{"compound": "Rh", "space_group": "Fm-3m", "system": "free-standing 3.04 nm thick (100) film, 16 atomic layers", "method": "r2SCAN", "optimized spacing between layers 1 and 2, counted from the top surface [angstrom]": 1.821, "optimized spacing between layers 2 and 3, counted from the top surface [angstrom]": 1.907, "optimized spacing between layers 3 and 4, counted from the top surface [angstrom]": 1.913}
{"compound": "Cu", "space_group": "Fm-3m", "system": "free-standing 0.76 nm thick (110) film, 6 atomic layers, with 5.5 H atoms/nm² adsorbed in an ordered layer on the top face", "method": "r2SCAN", "optimized spacing between layers 1 and 2, counted from the top surface [angstrom]": 1.222, "optimized spacing between layers 2 and 3, counted from the top surface [angstrom]": 1.282, "optimized spacing between layers 3 and 4, counted from the top surface [angstrom]": 1.252}
{"compound": "Ru", "space_group": "P63/mmc", "system": "free-standing 1.88 nm thick (10-10) film, 16 atomic layers, both faces Ru-terminated and cut 0.78 Å above the next layer", "method": "r2SCAN", "remark": "magnetic here, unlike the bulk, perhaps spuriously", "optimized spacing between layers 1 and 2, counted from the top surface [angstrom]": 0.688, "optimized spacing between layers 2 and 3, counted from the top surface [angstrom]": 1.544, "optimized spacing between layers 3 and 4, counted from the top surface [angstrom]": 0.777}
{"compound": "cubic Al", "space_group": "Fm-3m, no. 225", "system": "freestanding (110) thin film (t = 1.83 nm), 13-layer slab", "method": "r2SCAN", "optimized spacing between layers 1 and 2, counted from the top surface [angstrom]": 1.319, "optimized spacing between layers 2 and 3, counted from the top surface [angstrom]": 1.450, "optimized spacing between layers 3 and 4, counted from the top surface [angstrom]": 1.393}
{"compound": "NiSi", "space_group": "Pnma", "system": "free-standing 1.79 nm thick (100) film, 28 atomic layers, both faces Si-terminated and cut 0.87 Å above the next Ni layer", "method": "r2SCAN", "optimized spacing between layers 1 and 2, counted from the top surface [angstrom]": 0.811, "optimized spacing between layers 2 and 3, counted from the top surface [angstrom]": 0.071, "optimized spacing between layers 3 and 4, counted from the top surface [angstrom]": 0.771}
{"compound": "cubic Ir", "space_group": "Fm-3m, no. 225", "system": "freestanding (110) thin film (t = 0.41 nm), 3-layer slab", "method": "r2SCAN", "optimized spacing between layers 1 and 2, counted from the top surface [angstrom]": 1.247, "optimized spacing between layers 2 and 3, counted from the top surface [angstrom]": 1.247}
{"compound": "tetragonal WSi2", "space_group": "I4/mmm, no. 139", "system": "freestanding (110) thin film (t = 0.68 nm), slab of 3 atomic layers, ordered N adlayer (5.6 atoms/nm²) on the top surface", "method": "r2SCAN", "optimized spacing between layers 1 and 2, counted from the top surface [angstrom]": 2.330, "optimized spacing between layers 2 and 3, counted from the top surface [angstrom]": 2.261}
{"compound": "cubic Al3Sc", "space_group": "Pm-3m, no. 221", "system": "freestanding (100) thin film (t = 1.02 nm), 5-layer slab, Al-terminated on both sides", "method": "r2SCAN", "optimized spacing between layers 1 and 2, counted from the top surface [angstrom]": 2.062, "optimized spacing between layers 2 and 3, counted from the top surface [angstrom]": 2.066, "optimized spacing between layers 3 and 4, counted from the top surface [angstrom]": 2.066}
{"compound": "cubic Pt", "space_group": "Fm-3m, no. 225", "system": "freestanding (110) thin film (t = 3.05 nm), 22-layer slab", "method": "PBEsol", "optimized spacing between layers 1 and 2, counted from the top surface [angstrom]": 1.171, "optimized spacing between layers 2 and 3, counted from the top surface [angstrom]": 1.497, "optimized spacing between layers 3 and 4, counted from the top surface [angstrom]": 1.354}
{"compound": "cubic Mo3Al", "space_group": "Pm-3n, no. 223", "system": "freestanding (100) thin film (t = 0.93 nm), 7 atomic layers thick, with two Al/Mo-terminated surfaces", "method": "r2SCAN", "optimized spacing between layers 1 and 2, counted from the top surface [angstrom]": 1.011, "optimized spacing between layers 2 and 3, counted from the top surface [angstrom]": 1.380, "optimized spacing between layers 3 and 4, counted from the top surface [angstrom]": 1.219}
{"compound": "tetragonal Mo2N", "space_group": "I41/amd, no. 141", "system": "freestanding (101) thin film (t = 0.37 nm), 6-layer slab, Mo-terminated on both sides, surface layer 0.94 Å above the next Mo/N layer before relaxation", "method": "r2SCAN", "remark": "magnetic here, unlike the bulk, perhaps spuriously", "optimized spacing between layers 1 and 2, counted from the top surface [angstrom]": 0.656, "interplanar spacing after geometry optimisation (planes 2 and 3 from the top, negative owing to their interchange) [angstrom]": -0.154, "optimized spacing between layers 3 and 4, counted from the top surface [angstrom]": 1.273}
{"compound": "CoSi2", "space_group": "Fm-3m", "system": "free-standing 0.71 nm thick (100) film, 5 atomic layers, both faces Si-terminated, with 7.1 F atoms/nm² adsorbed in an ordered layer on the top face", "method": "r2SCAN", "optimized spacing between layers 1 and 2, counted from the top surface [angstrom]": 1.253, "optimized spacing between layers 2 and 3, counted from the top surface [angstrom]": 1.360, "optimized spacing between layers 3 and 4, counted from the top surface [angstrom]": 1.317}
{"compound": "hexagonal MoP", "space_group": "P-6m2, no. 187", "system": "freestanding (0001) thin film (t = 0.8 nm), thickness 5 atomic layers, two Mo-terminated surfaces, plus an ordered top-side F adlayer, areal density 5.5 at./nm²", "method": "r2SCAN", "optimized spacing between layers 1 and 2, counted from the top surface [angstrom]": 1.438, "optimized spacing between layers 2 and 3, counted from the top surface [angstrom]": 1.645, "optimized spacing between layers 3 and 4, counted from the top surface [angstrom]": 1.669}
{"compound": "tetragonal MoSi2", "space_group": "I4/mmm, no. 139", "system": "freestanding (001) thin film (t = 1.17 nm), 9-atomic-layer slab, Si-terminated on both sides, unrelaxed spacing of 1.29 Å to the subsurface Mo layer", "method": "r2SCAN", "optimized spacing between layers 1 and 2, counted from the top surface [angstrom]": 1.208, "optimized spacing between layers 2 and 3, counted from the top surface [angstrom]": 1.283, "optimized spacing between layers 3 and 4, counted from the top surface [angstrom]": 1.300}
{"compound": "Mo", "space_group": "Im-3m", "system": "free-standing 2.37 nm thick (100) film, 15 atomic layers", "method": "r2SCAN", "optimized spacing between layers 1 and 2, counted from the top surface [angstrom]": 1.374, "optimized spacing between layers 2 and 3, counted from the top surface [angstrom]": 1.639, "optimized spacing between layers 3 and 4, counted from the top surface [angstrom]": 1.538}
{"compound": "cubic RuAl", "space_group": "Pm-3m, no. 221", "system": "freestanding (110) thin film (t = 1.48 nm), 7-layer slab", "method": "r2SCAN", "remark": "magnetic here, unlike the bulk, perhaps spuriously", "optimized spacing between layers 1 and 2, counted from the top surface [angstrom]": 2.092, "optimized spacing between layers 2 and 3, counted from the top surface [angstrom]": 2.101, "optimized spacing between layers 3 and 4, counted from the top surface [angstrom]": 2.112}
{"compound": "NbAs", "space_group": "I41md", "system": "free-standing 1.21 nm thick (100) film, 7 atomic layers", "method": "r2SCAN", "remark": "magnetic here, unlike the bulk, perhaps spuriously", "optimized spacing between layers 1 and 2, counted from the top surface [angstrom]": 1.673, "optimized spacing between layers 2 and 3, counted from the top surface [angstrom]": 1.766, "optimized spacing between layers 3 and 4, counted from the top surface [angstrom]": 1.735}
{"compound": "Co", "space_group": "P63/mmc", "system": "free-standing 0.64 nm thick (10-10) film, 6 atomic layers, both faces Co-terminated and cut 0.71 Å above the next layer", "method": "PBEsol", "optimized spacing between layers 1 and 2, counted from the top surface [angstrom]": 0.607, "optimized spacing between layers 2 and 3, counted from the top surface [angstrom]": 1.446, "optimized spacing between layers 3 and 4, counted from the top surface [angstrom]": 0.689}
{"compound": "cubic Ta", "space_group": "Im-3m, no. 229", "system": "freestanding (110) thin film (t = 3.04 nm), 13-layer slab", "method": "r2SCAN", "optimized spacing between layers 1 and 2, counted from the top surface [angstrom]": 2.231, "optimized spacing between layers 2 and 3, counted from the top surface [angstrom]": 2.340, "optimized spacing between layers 3 and 4, counted from the top surface [angstrom]": 2.335}
{"compound": "W", "space_group": "Im-3m", "system": "free-standing 4.04 nm thick (110) film, 18 atomic layers", "method": "r2SCAN", "optimized spacing between layers 1 and 2, counted from the top surface [angstrom]": 2.160, "optimized spacing between layers 2 and 3, counted from the top surface [angstrom]": 2.252, "optimized spacing between layers 3 and 4, counted from the top surface [angstrom]": 2.241}
{"compound": "cubic CoSi", "space_group": "P213, no. 198", "system": "freestanding (100) thin film (t = 0.44 nm), thickness 8 atomic layers, two mixed Co/Si surfaces, each cut 1.32 Å above the underlying Co/Si layer", "method": "r2SCAN", "remark": "magnetic here, unlike the bulk, perhaps spuriously", "optimized spacing between layers 1 and 2, counted from the top surface [angstrom]": 0.154, "optimized spacing between layers 2 and 3, counted from the top surface [angstrom]": 1.036, "interplanar spacing after geometry optimisation (planes 3 and 4 from the top, negative owing to their interchange) [angstrom]": -0.040}
{"compound": "tetragonal TiAl", "space_group": "P4/mmm, no. 123", "system": "freestanding (111) thin film (t = 0.69 nm), 3-atomic-layer film, indexed in the four-atom cell setting", "method": "r2SCAN", "remark": "magnetic here, unlike the bulk, perhaps spuriously", "optimized spacing between layers 1 and 2, counted from the top surface [angstrom]": 2.316, "optimized spacing between layers 2 and 3, counted from the top surface [angstrom]": 2.316}
{"compound": "cubic RuSi", "space_group": "Pm-3m, no. 221", "system": "freestanding (110) thin film (t = 1.24 nm), 6-layer slab", "method": "r2SCAN", "optimized spacing between layers 1 and 2, counted from the top surface [angstrom]": 2.040, "optimized spacing between layers 2 and 3, counted from the top surface [angstrom]": 2.060, "optimized spacing between layers 3 and 4, counted from the top surface [angstrom]": 2.051}
{"compound": "cubic NiAl", "space_group": "Pm-3m, no. 221", "system": "freestanding (110) thin film (t = 3.04 nm), slab of 15 atomic layers, ordered H adlayer (8.6 atoms/nm²) on the top surface", "method": "r2SCAN", "optimized spacing between layers 1 and 2, counted from the top surface [angstrom]": 2.013, "optimized spacing between layers 2 and 3, counted from the top surface [angstrom]": 2.044, "optimized spacing between layers 3 and 4, counted from the top surface [angstrom]": 2.021}
{"compound": "cubic RhAl", "space_group": "Pm-3m, no. 221", "system": "freestanding (110) thin film (t = 1.05 nm), 5-layer slab", "method": "r2SCAN", "optimized spacing between layers 1 and 2, counted from the top surface [angstrom]": 2.099, "optimized spacing between layers 2 and 3, counted from the top surface [angstrom]": 2.097, "optimized spacing between layers 3 and 4, counted from the top surface [angstrom]": 2.097}
{"compound": "orthorhombic TiSi2", "space_group": "Fddd, no. 70", "system": "freestanding (001) thin film (t = 0.43 nm), 2-atomic-layer slab, axes chosen so that a < b < c", "method": "r2SCAN", "optimized spacing between layers 1 and 2, counted from the top surface [angstrom]": 2.065}
{"compound": "tetragonal TaP", "space_group": "I41md, no. 109", "system": "freestanding (100) thin film (t = 0.5 nm), 3-layer slab", "method": "r2SCAN", "remark": "magnetic here, unlike the bulk, perhaps spuriously", "optimized spacing between layers 1 and 2, counted from the top surface [angstrom]": 1.623, "optimized spacing between layers 2 and 3, counted from the top surface [angstrom]": 1.623}
{"compound": "cubic Nb", "space_group": "Im-3m, no. 229", "system": "freestanding (110) thin film (t = 0.94 nm), 4-layer slab", "method": "r2SCAN", "optimized spacing between layers 1 and 2, counted from the top surface [angstrom]": 2.230, "optimized spacing between layers 2 and 3, counted from the top surface [angstrom]": 2.362, "optimized spacing between layers 3 and 4, counted from the top surface [angstrom]": 2.230}
{"compound": "hexagonal Pd2Si", "space_group": "P-62m, no. 189", "system": "freestanding (11-20) thin film (t = 0.32 nm), asymmetric slab of 5 atomic layers, Pd-terminated top surface cut 0.44 Å above the next Pd plane", "method": "r2SCAN", "optimized spacing between layers 1 and 2, counted from the top surface [angstrom]": 0.555, "optimized spacing between layers 2 and 3, counted from the top surface [angstrom]": 0.656, "optimized spacing between layers 3 and 4, counted from the top surface [angstrom]": 0.057}
{"compound": "TaAs", "space_group": "I41md", "system": "free-standing 1.21 nm thick (100) film, 7 atomic layers", "method": "r2SCAN", "remark": "magnetic here, unlike the bulk, perhaps spuriously", "optimized spacing between layers 1 and 2, counted from the top surface [angstrom]": 1.689, "optimized spacing between layers 2 and 3, counted from the top surface [angstrom]": 1.758, "optimized spacing between layers 3 and 4, counted from the top surface [angstrom]": 1.726}
{"compound": "Mo3Si", "space_group": "Pm-3n", "system": "free-standing 0.43 nm thick (100) film, 3 atomic layers, both faces Mo/Si-terminated", "method": "r2SCAN", "remark": "magnetic here, unlike the bulk, perhaps spuriously", "optimized spacing between layers 1 and 2, counted from the top surface [angstrom]": 1.132, "optimized spacing between layers 2 and 3, counted from the top surface [angstrom]": 1.132}
{"compound": "cubic TiN", "space_group": "Fm-3m, no. 225", "system": "freestanding (110) thin film (t = 0.75 nm), 5-layer slab", "method": "r2SCAN", "optimized spacing between layers 1 and 2, counted from the top surface [angstrom]": 1.324, "optimized spacing between layers 2 and 3, counted from the top surface [angstrom]": 1.565, "optimized spacing between layers 3 and 4, counted from the top surface [angstrom]": 1.565}